Computed values

When a (102) slab of AlGaZnSiAs4 [P-421m] (slab: large) is calculated with the study of adsorption in HSE06+D4 (starting from r2SCAN's structures), the H adsorption energy (HSE06+D4) is -0.17 eV.

We ran r2SCAN+rVV10 on YTl2Sb4O12Cl [P-31c] and found that its bulk modulus K is 50 GPa.